First-principles data

According to a collision-limit estimate on ωB97M(2)//PBE0-D3(BJ), the gas-phase reaction AlFCl2 → AlFCl + Cl (remark: not checked against measurements) has a log10 of an upper bound on the high-pressure rate constant in s⁻¹ (200 °C) of -35.8, a log10 of an upper bound on the high-pressure rate constant in s⁻¹ (300 °C) of -26.6 and a log10 of an upper bound on the high-pressure rate constant in s⁻¹ (400 °C) of -20.1.
At the HSE06 on r2SCAN geometries level, an O atom (bonded to 2 In, 1 Ga and 1 Zn; 3.27 Å from the defect) at an O vacancy holding one H (charge +1; as H on metal; the missing O was bonded to 1 Ga and 3 Zn; nearest metals Zn at 1.8 Å, Zn at 1.9 Å, Zn at 2.6 Å, Ga at 3.0 Å and In at 3.4 Å) in amorphous InGaZnO4 (a-InGaZnO4) (remark: such values missed their lab check; a learned potential made the glass) shows a quadrupole coupling C_Q of ¹⁷O of 2.95 MHz.
According to r2SCAN on r2SCAN+rVV10 geometries, an O atom (in O2; bonded to O, and to 2 Cu of the surface; one of 2 alike) of reacted O3 (split into O (on Cu) and O2 (on Cu)) on clean (100) surface of copper (coverage 0.99 per nm²) (remark: other products may be lower) has a Bader charge of O (ground state) of -0.54 e, a Bader charge of O (with the core hole, counting its charge) of -0.40 e and an adsorbate's gain of Bader electrons with the core hole (which overstates the charge transfer) of 0.78.
According to DD-RSH-CAM, the Si_Se defect in γ-indium monoselenide (on the 3a site with 3 In neighbours at a mean 2.65 Å) (remark: a further charge may be stable; a charge may not be stable) has a lowest stable charge of -2 e.
According to transition-state theory on r2SCAN+rVV10, the reaction SiH(NMe2)3 → Si(NMe2)3* + H* (SiH(NMe2)3 = tris(dimethylamino)silane) at a full inhibitor layer of aniline (bound by aniline → C6H6N* + ½ H2; 2.0 per nm²) on bare tungsten(110) (1.48 nm² cell, gas at 10 Pa) (remark: not checked against measurements; assumes that the H is carried off; its electronic state is in doubt; with estimated vibrations) has a log10 of the net rate per site in s⁻¹, ignoring competing reactions (150 °C) of 0.9, a log10 of the net rate per site in s⁻¹, ignoring competing reactions (250 °C) of -0.1 and a log10 of the net rate per site in s⁻¹, ignoring competing reactions (350 °C) of -0.7.
According to ωB97M-V//ωB97X-D3(BJ), the gas-phase dissociative electron attachment e⁻ + Rh(MeCp)(CO) → Rh(CO)⁻ + MeCp (remark: not checked against measurements; a ground state's spin is unsure) has a thermochemical threshold energy at 0 K of 1.98 eV.
According to r2SCAN+rVV10, the reaction Si-CH3 + NH3 → Si-NH2 + CH4 of one molecule with one Si-CH3 bond in non-crystalline SiCN hydrogenated to 39 at.% H (cell formula Si36N22C28H54) (at one 1.86 Å bond picked for a low transition state, with the attacked Si bonded to 2 N and 2 C, and the leaving C to 3 H and 1 Si at angles of 110°, 111° and 112° to the bond, in the product) (remark: the glass is a bond-switching model) has a Bader charge of the attacked Si of 3.05 e and a Bader charge of the molecule's N of -1.62 e.
At the transition-state theory with Eckart tunneling on PW6B95-D3(BJ)//ωB97X-D3(BJ) level, the gas-phase abstraction pathway from TaCl5 + CH3 to TaCl4 + CH3Cl (remark: not checked against measurements; strong spin-orbit coupling is left out) shows a log10 of the rate constant in cm³ molecule⁻¹ s⁻¹ (100 °C, high-pressure limit) of -16.6, a log10 of the rate constant in cm³ molecule⁻¹ s⁻¹ (200 °C, high-pressure limit) of -15.7, a log10 of the rate constant in cm³ molecule⁻¹ s⁻¹ (300 °C, high-pressure limit) of -15.2 and a log10 of the rate constant in cm³ molecule⁻¹ s⁻¹ (400 °C, high-pressure limit) of -14.7.